DFT results

Formula  System  Functional  Remark  Phonon frequency (below which 50% of the heat is carried) [THz]  Phonon mean free path (below which 50% of the heat is carried) [nm]
beta-SiC  tungsten-on-carbon substitution (WC), RTA at 300 K, 1×10²⁰ cm⁻³ defects in the +2 charge state, W displaced from the lattice site on relaxation, without phonon–carrier scattering  r2SCAN + T-matrix and Boltzmann transport  this method missed its lab check on dopants that give free carriers; the defect's scattering is probably a little low; may not be converged in the phonon mesh  1.9  1000